Calculated properties

## a free-standing (010) film of 6 cation layers cut from polar orthorhombic (Pca21) HfO2, polar axis c, with 1 × (O replaced by 2 F) on each face per 26 Å² cell
PBEsol on r2SCAN+rVV10 geometries results
remark: not checked against measurements
surface energy γ (mean of both faces, relative to the crystal and free HF and H2O at 0 K): 0.4 J m⁻²
relative energy ΔE with the bulk m-phase (P21/c) and isolated HF and H<sub>2</sub>O at 0 K as reference states: 179.3 meV per cation
E(parent bulk) − E(monoclinic P21/c bulk): 60.0 meV per cation
reaction energy relative to the bare film per O replaced by 2 F, consuming HF and releasing H<sub>2</sub>O (negative if favorable): -2.431 eV
abs. face-to-face vacuum-level offset: 0.01 eV

## a free-standing (101) film of 5 cation layers cut from tetragonal (P42/nmc) ZrO2, indexed on a 3.6 × 3.6 × 5.2 Å cell, with 1 H2O taken up on each face per 45 Å² cell
one-shot HSE06 on r2SCAN+rVV10 orbitals and geometries results
remark: the same calculation in r2SCAN+rVV10 missed its lab check
surface energy γ (mean of both faces, relative to the crystal and free H2O at 0 K): 0.6 J m⁻²
E<sub>ads</sub> per H<sub>2</sub>O on the clean slab (negative if exothermic): -1.537 eV